First-principles data

We ran CCSD(T)//ωB97X-D3(BJ) on dissociative ionization of gaseous SnCl by electron impact to give Sn + Cl⁺ + 2 e⁻ (remark: not checked against measurements; an atom's spin-orbit lowering may be too small) and found that its thermochemical threshold energy at 0 K is 16.70 eV. When the gas-phase dissociative electron attachment e⁻ + GaCl2(NHtBu) → GaCl(NHtBu) + Cl⁻ is calculated with PBE0-D3(BJ)//ωB97X-D3(BJ) (remark: not checked against measurements), the thermochemical threshold energy at 0 K is 0.75 eV. We ran CCSD(T)//ωB97X-D3(BJ) on the gas-phase dissociative ionization e⁻ + AlH(iPr) → AlH⁺ + iPr + 2 e⁻ (remark: not checked against measurements) and found that its thermochemical threshold energy at 0 K is 9.78 eV. When the gas-phase dissociative electron attachment e⁻ + Zn(OH)(dmap) → Zn(OH)⁻ + dmap (dmap: 1-dimethylamino-2-propoxo) is calculated with PBE0-D3(BJ)//ωB97X-D3(BJ) (remark: not checked against measurements), the thermochemical threshold energy at 0 K is 2.50 eV. When the gas-phase dissociative ionization e⁻ + AlH2(NiPr2) → AlH2 + NiPr2⁺ (rearranged) + 2 e⁻ is calculated with ωB97M-V//ωB97X-D3(BJ) (remark: not checked against measurements), the thermochemical threshold energy at 0 K is 9.14 eV. We ran r2SCAN-D4//ωB97X-D3(BJ) on the gas-phase ion-pair formation e⁻ + P(tBu)Cl2 → P(tBu)Cl⁺ + Cl⁻ + e⁻ (remark: not checked against measurements) and found that its thermochemical threshold energy at 0 K is 7.66 eV. When the Cl⁻ + W(NH2)⁺ ion-pair channel of gas-phase WCl(NH2) under electron impact is calculated with r2SCAN-D4//ωB97X-D3(BJ) (remark: not checked against measurements; a ground state's spin is unsure), the thermochemical threshold energy at 0 K is 7.92 eV. We ran B2GP-PLYP-D3(BJ)//ωB97X-D3(BJ) on the Cl⁻ + SiH2⁺ ion-pair channel of gas-phase SiH2Cl under electron impact (remark: not checked against measurements) and found that its thermochemical threshold energy at 0 K is 9.11 eV. When the gas-phase dissociative electron attachment e⁻ + benzotriazole → C6H4N3 (SMILES c1ccc2c(c1)[N]N=N2) + H⁻ is calculated with B2GP-PLYP-D3(BJ)//ωB97X-D3(BJ) (remark: not checked against measurements; spin-contaminated), the thermochemical threshold energy at 0 K is 4.09 eV. We ran B2GP-PLYP-D3(BJ)//ωB97X-D3(BJ) on the gas-phase ion-pair formation e⁻ + SiH2(OSiMe3) → SiH(OSiMe3)⁺ + H⁻ + e⁻ (remark: not checked against measurements) and found that its thermochemical threshold energy at 0 K is 9.76 eV. We ran CCSD(T)//ωB97X-D3(BJ) on the gas-phase ion-pair formation e⁻ + AlS → Al⁺ + S⁻ + e⁻ (remark: not checked against measurements) and found that its thermochemical threshold energy at 0 K is 8.05 eV. When the Cl⁻ + SiH3⁺ ion-pair channel of gas-phase SiH3Cl under electron impact is calculated with B2GP-PLYP-D3(BJ)//ωB97X-D3(BJ) (remark: not checked against measurements), the thermochemical threshold energy at 0 K is 9.08 eV. We ran B2GP-PLYP-D3(BJ)//ωB97X-D3(BJ) on the gas-phase dissociative ionization e⁻ + AlF3(PMe3) → AlF3⁺ + PMe3 + 2 e⁻ (remark: not checked against measurements) and found that its thermochemical threshold energy at 0 K is 15.96 eV. We ran B2GP-PLYP-D3(BJ)//ωB97X-D3(BJ) on the gas-phase dissociative ionization e⁻ + OEt → MeCHO⁺ + H + 2 e⁻ (parent molecule: ethoxyl radical) (remark: not checked against measurements; a structure keeps a stray imaginary mode) and found that its thermochemical threshold energy at 0 K is 10.79 eV. When the gas-phase dissociative ionization e⁻ + BCl2(StBu) → BCl(StBu)⁺ + Cl + 2 e⁻ is calculated with PBE0-D3(BJ)//ωB97X-D3(BJ) (remark: not checked against measurements), the thermochemical threshold energy at 0 K is 11.39 eV. We ran B2GP-PLYP-D3(BJ)//ωB97X-D3(BJ) on the gas-phase dissociative electron attachment e⁻ + SnMe3(OAc) → SnMe3⁻ + OAc (remark: not checked against measurements) and found that its thermochemical threshold energy at 0 K is 2.59 eV. When the electron-induced loss of a singly charged oxygen cation from gas-phase NbO(NH2)2 leaving neutral Nb(NH2)2 and 2 free electrons is calculated with CCSD(T)//ωB97X-D3(BJ) (remark: not checked against measurements; a large triples correction), the thermochemical threshold energy at 0 K is 21.49 eV. We ran B2GP-PLYP-D3(BJ)//ωB97X-D3(BJ) on the gas-phase dissociative electron attachment e⁻ + MoO2Cl2(SMe2) → MoOCl2(SMe2)⁻ + O (remark: not checked against measurements) and found that its thermochemical threshold energy at 0 K is 4.36 eV. When the gas-phase dissociative electron attachment e⁻ + NbH → Nb + H⁻ is calculated with PBE0-D3(BJ)//ωB97X-D3(BJ) (remark: not checked against measurements), the thermochemical threshold energy at 0 K is 1.96 eV. We ran r2SCAN-D4//ωB97X-D3(BJ) on the gas-phase dissociative electron attachment e⁻ + Ru(allyl)Cl(CO)2 → Ru(allyl)(CO)2⁻ + Cl (remark: not checked against measurements) and found that its thermochemical threshold energy at 0 K is 1.38 eV. When the gas-phase dissociative ionization e⁻ + TiCpCl2 → TiCpCl + Cl⁺ + 2 e⁻ is calculated with PBE0-D3(BJ)//ωB97X-D3(BJ) (remark: not checked against measurements), the thermochemical threshold energy at 0 K is 17.38 eV. When the gas-phase dissociative electron attachment e⁻ + CoCp(C2H4) → Co(C2H4) + Cp⁻ is calculated with r2SCAN-D4//ωB97X-D3(BJ) (remark: not checked against measurements; a ground state's spin is unsure), the thermochemical threshold energy at 0 K is 2.29 eV. When the gas-phase dissociative ionization e⁻ + Me2C=CH2 → CH3CCH2 + CH3⁺ + 2 e⁻ (parent molecule: isobutene) is calculated with B2GP-PLYP-D3(BJ)//ωB97X-D3(BJ) (remark: this method's mean absolute error is over its lab check's limit), the thermochemical threshold energy at 0 K is 13.91 eV. We ran B2GP-PLYP-D3(BJ)//ωB97X-D3(BJ) on the gas-phase ion-pair formation e⁻ + CrOCl → CrO⁺ + Cl⁻ + e⁻ (remark: not checked against measurements; spin-contaminated) and found that its thermochemical threshold energy at 0 K is 9.15 eV.